Relaxed structures from a DFT study of atomic I adsorbed on Ru/Si-terminated CsCl-type RuSi(110) precovered with 14.4 Si per nm²

They can include metastable forms and reference structures, such as a clean host or a free molecule. Learned potentials proposed many of the starting structures, and made any amorphous part.

A slab (IRu32Si46), relaxed in rev-vdW-DF2 with the first 32 atoms held:
79
Lattice="10.1525 0 0 -3.3842 9.5719 0 0 0 25" pbc="T T F"
Ru 0.846 1.196 6
Si 3.384 1.196 6
Ru 5.922 1.196 6
Si 8.46 1.196 6
Si 0 3.59 6
Ru 2.538 3.59 6
Si 5.076 3.59 6
Ru 7.614 3.59 6
Ru -0.846 5.982 6
Si 1.692 5.982 6
Ru 4.23 5.982 6
Si 6.768 5.982 6
Si -1.692 8.375 6
Ru 0.846 8.375 6
Si 3.384 8.375 6
Ru 5.922 8.375 6
Si 0 0 8.072
Ru 2.538 0 8.072
Si 5.076 0 8.072
Ru 7.614 0 8.072
Ru -0.846 2.393 8.072
Si 1.692 2.393 8.072
Ru 4.23 2.393 8.072
Si 6.768 2.393 8.072
Si -1.692 4.786 8.072
Ru 0.846 4.786 8.072
Si 3.384 4.786 8.072
Ru 5.922 4.786 8.072
Ru -2.538 7.179 8.072
Si 0 7.179 8.072
Ru 2.538 7.179 8.072
Si 5.076 7.179 8.072
Si 3.404 1.22 10.125
Si 5.082 3.609 10.132
Ru 7.603 3.584 10.121
Si 1.669 5.938 10.144
Ru 4.264 5.973 10.13
Si 6.796 6.012 10.123
Ru 0.824 8.38 10.121
Ru 0.849 1.198 10.157
Ru 5.902 1.197 10.158
Si 8.443 1.155 10.174
Si -0.024 3.546 10.172
Ru 2.546 3.594 10.152
Ru -0.861 5.983 10.151
Si 3.37 8.338 10.158
Si -1.669 8.393 10.152
Ru 5.938 8.381 10.156
Si 6.723 2.428 12.107
Ru 2.426 7.067 12.121
Ru 2.611 0.141 12.214
Ru 9.141 2.277 12.22
Si 1.711 2.376 12.181
Ru 0.746 4.644 12.215
Si -1.679 4.75 12.162
Si 3.409 4.825 12.222
Ru 6.006 4.924 12.207
Si 0.036 7.111 12.201
Si 5.108 7.168 12.176
Ru 4.143 9.425 12.221
Si 1.691 9.496 12.178
Si 0.019 0.021 12.259
Ru 4.287 2.539 12.283
Ru -2.436 7.32 12.28
Si 3.899 0.91 14.279
Si 7.632 1.894 14.35
Si 5.89 3.618 14.339
Si 7.309 5.622 14.288
Si -0.89 8.392 14.292
Si 6.213 0.028 14.442
Si 0.99 3.108 14.419
Si -0.493 4.907 14.425
Si 2.851 6.01 14.388
Si 4.358 7.825 14.428
Si -0.286 1.134 14.494
Si 3.488 3.417 14.54
Si 6.903 8.045 14.574
Si 0.701 6.789 15.144
I 0.667 7.154 17.633

A slab (IRu32Si46), relaxed in rev-vdW-DF2 with the first 32 atoms held:
79
Lattice="10.1525 0 0 -3.3842 9.5719 0 0 0 25" pbc="T T F"
Ru 0.846 1.196 6
Si 3.384 1.196 6
Ru 5.922 1.196 6
Si 8.46 1.196 6
Si 0 3.59 6
Ru 2.538 3.59 6
Si 5.076 3.59 6
Ru 7.614 3.59 6
Ru -0.846 5.982 6
Si 1.692 5.982 6
Ru 4.23 5.982 6
Si 6.768 5.982 6
Si -1.692 8.375 6
Ru 0.846 8.375 6
Si 3.384 8.375 6
Ru 5.922 8.375 6
Si 0 0 8.072
Ru 2.538 0 8.072
Si 5.076 0 8.072
Ru 7.614 0 8.072
Ru -0.846 2.393 8.072
Si 1.692 2.393 8.072
Ru 4.23 2.393 8.072
Si 6.768 2.393 8.072
Si -1.692 4.786 8.072
Ru 0.846 4.786 8.072
Si 3.384 4.786 8.072
Ru 5.922 4.786 8.072
Ru -2.538 7.179 8.072
Si 0 7.179 8.072
Ru 2.538 7.179 8.072
Si 5.076 7.179 8.072
Si 3.416 1.234 10.133
Ru 2.536 3.588 10.126
Si 5.1 3.622 10.133
Ru 7.61 3.576 10.122
Ru 4.217 5.985 10.139
Si -1.675 8.405 10.14
Ru 0.837 8.368 10.123
Ru 5.933 8.369 10.123
Si 8.43 1.148 10.174
Ru 0.841 1.196 10.152
Ru 5.915 1.186 10.151
Si -0.022 3.542 10.167
Si 1.66 5.933 10.17
Ru -0.861 5.974 10.164
Si 6.788 6.008 10.161
Si 3.362 8.329 10.152
Si 0.024 0.04 12.223
Ru 2.639 0.135 12.2
Ru 9.141 2.26 12.222
Si 1.701 2.369 12.195
Si 6.712 2.446 12.182
Ru 4.291 2.548 12.203
Ru 0.771 4.599 12.221
Si -1.661 4.723 12.184
Si 3.416 4.818 12.204
Ru 6.021 4.93 12.182
Ru 2.386 7.042 12.212
Si -0.044 7.226 12.155
Si 5.085 7.15 12.184
Ru -2.481 7.348 12.24
Ru 4.164 9.379 12.196
Si 1.737 9.53 12.178
Si 7.473 5.797 14.218
Si 4.117 1.061 14.268
Si 6.418 0.269 14.416
Si 3.238 6.125 14.444
Si 0.979 6.899 14.417
Si -0.167 1.357 14.451
Si 7.748 2.213 14.458
Si 1.266 3.285 14.5
Si 3.859 3.602 14.45
Si -0.377 4.978 14.453
Si 4.581 8.079 14.471
Si 7.1 8.335 14.508
Si -0.649 8.711 14.478
Si 6.198 3.996 15.071
I 6.226 4.191 17.598

A slab (IRu32Si46), relaxed in rev-vdW-DF2 with the first 32 atoms held:
79
Lattice="10.1525 0 0 -3.3842 9.5719 0 0 0 25" pbc="T T F"
Ru 0.846 1.196 6
Si 3.384 1.196 6
Ru 5.922 1.196 6
Si 8.46 1.196 6
Si 0 3.59 6
Ru 2.538 3.59 6
Si 5.076 3.59 6
Ru 7.614 3.59 6
Ru -0.846 5.982 6
Si 1.692 5.982 6
Ru 4.23 5.982 6
Si 6.768 5.982 6
Si -1.692 8.375 6
Ru 0.846 8.375 6
Si 3.384 8.375 6
Ru 5.922 8.375 6
Si 0 0 8.072
Ru 2.538 0 8.072
Si 5.076 0 8.072
Ru 7.614 0 8.072
Ru -0.846 2.393 8.072
Si 1.692 2.393 8.072
Ru 4.23 2.393 8.072
Si 6.768 2.393 8.072
Si -1.692 4.786 8.072
Ru 0.846 4.786 8.072
Si 3.384 4.786 8.072
Ru 5.922 4.786 8.072
Ru -2.538 7.179 8.072
Si 0 7.179 8.072
Ru 2.538 7.179 8.072
Si 5.076 7.179 8.072
Ru 0.853 1.191 10.149
Si 3.401 1.217 10.129
Ru 5.904 1.204 10.126
Si 8.451 1.167 10.141
Si 5.079 3.61 10.133
Ru 7.605 3.599 10.12
Si 3.375 8.338 10.15
Si -1.691 8.389 10.145
Ru 0.842 8.367 10.134
Ru 5.927 8.371 10.139
Si -0.015 3.553 10.171
Ru 2.538 3.587 10.15
Ru -0.849 5.975 10.159
Si 1.684 5.95 10.188
Ru 4.228 5.98 10.161
Si 6.78 6.014 10.153
Si 6.741 2.431 12.092
Si -0.031 7.196 12.137
Si 1.705 9.543 12.131
Ru 2.589 0.08 12.212
Ru 9.169 2.276 12.19
Si 1.73 2.355 12.165
Ru 4.295 2.464 12.24
Ru 0.783 4.636 12.239
Si -1.671 4.73 12.177
Si 3.422 4.781 12.222
Ru 5.972 4.888 12.22
Ru 2.423 7.09 12.25
Ru -2.494 7.258 12.242
Ru 4.166 9.463 12.166
Si -3.372 9.552 12.235
Si 5.044 7.183 12.283
Si 4.03 0.782 14.3
Si 7.616 1.686 14.274
Si 5.967 3.519 14.347
Si 7.32 5.545 14.31
Si 2.929 9.247 14.335
Si -0.269 1.082 14.446
Si 1.038 3.041 14.422
Si 3.2 5.89 14.413
Si 0.94 6.679 14.378
Si -0.824 8.388 14.358
Si 3.577 3.244 14.53
Si -0.488 4.814 14.466
Si 6.939 7.991 14.519
Si 4.554 7.678 15.193
I 4.708 7.66 17.705

A slab (IRu32Si46), relaxed in rev-vdW-DF2 with the first 32 atoms held:
79
Lattice="10.1525 0 0 -3.3842 9.5719 0 0 0 25" pbc="T T F"
Ru 0.846 1.196 6
Si 3.384 1.196 6
Ru 5.922 1.196 6
Si 8.46 1.196 6
Si 0 3.59 6
Ru 2.538 3.59 6
Si 5.076 3.59 6
Ru 7.614 3.59 6
Ru -0.846 5.982 6
Si 1.692 5.982 6
Ru 4.23 5.982 6
Si 6.768 5.982 6
Si -1.692 8.375 6
Ru 0.846 8.375 6
Si 3.384 8.375 6
Ru 5.922 8.375 6
Si 0 0 8.072
Ru 2.538 0 8.072
Si 5.076 0 8.072
Ru 7.614 0 8.072
Ru -0.846 2.393 8.072
Si 1.692 2.393 8.072
Ru 4.23 2.393 8.072
Si 6.768 2.393 8.072
Si -1.692 4.786 8.072
Ru 0.846 4.786 8.072
Si 3.384 4.786 8.072
Ru 5.922 4.786 8.072
Ru -2.538 7.179 8.072
Si 0 7.179 8.072
Ru 2.538 7.179 8.072
Si 5.076 7.179 8.072
Ru 0.832 1.199 10.14
Ru 2.548 3.583 10.123
Si 5.093 3.619 10.14
Ru 7.606 3.582 10.123
Si 6.8 6.02 10.133
Si -1.668 8.408 10.133
Ru 0.842 8.362 10.121
Ru 5.92 8.373 10.125
Si 8.429 1.147 10.17
Si 3.404 1.223 10.161
Ru 5.908 1.188 10.164
Si -0.022 3.543 10.152
Si 1.661 5.934 10.174
Ru -0.855 5.972 10.15
Ru 4.225 5.981 10.152
Si 3.363 8.328 10.167
Si 0.031 0.032 12.204
Ru 2.637 0.143 12.181
Ru 9.154 2.257 12.213
Si 1.702 2.365 12.185
Si 6.725 2.439 12.155
Ru 4.287 2.564 12.239
Ru 0.779 4.595 12.195
Si -1.648 4.743 12.178
Si 3.408 4.827 12.224
Ru 6.024 4.922 12.199
Ru 2.373 7.046 12.222
Si -0.056 7.231 12.181
Si 5.085 7.155 12.196
Ru -2.478 7.335 12.204
Ru 4.156 9.385 12.221
Si 1.723 9.508 12.184
Si 4.091 1.012 14.218
Si 7.502 5.847 14.267
Si -0.144 1.34 14.445
Si 7.751 2.117 14.418
Si -0.351 5.055 14.415
Si 6.395 0.196 14.454
Si 1.198 3.295 14.47
Si 3.716 3.548 14.51
Si 6.12 3.926 14.476
Si 3.214 6.144 14.454
Si 0.978 7.001 14.458
Si 4.65 8.071 14.502
Si -2.91 8.389 14.451
Si -0.57 8.783 15.071
I -0.542 8.977 17.598
